DFT results

W2Mn3Fe (space group R-3m) was studied in r²SCAN, where its Bader volume averaged over W sites equals 16.4 Å^3, its Bader volume averaged over Mn sites equals 10.9 Å^3 and its Bader volume averaged over Fe sites equals 11.5 Å^3.
C14H16CuN2O6 (space group P21/c) was studied in r2SCAN+rVV10, where its Bader volume averaged over N sites equals 12.9 Å^3, its Bader volume averaged over H sites equals 5.0 Å^3, its Bader volume averaged over Cu sites equals 9.4 Å^3, its Bader volume averaged over C sites equals 9.4 Å^3 and its Bader volume averaged over O sites equals 16.3 Å^3.
Within r²SCAN, Ca2LaTaO6 (space group Pc) is found to have a Bader volume averaged over Ca sites of 11.7 Å^3, a Bader volume averaged over La sites of 18.3 Å^3, a Bader volume averaged over Ta sites of 8.9 Å^3 and a Bader volume averaged over O sites of 14.3 Å^3.
CuPtWO6 (space group Pc) was studied in r2SCAN+U, where its Bader volume averaged over Cu sites equals 8.8 Å^3, its Bader volume averaged over Pt sites equals 12.2 Å^3, its Bader volume averaged over W sites equals 8.7 Å^3 and its Bader volume averaged over O sites equals 11.4 Å^3.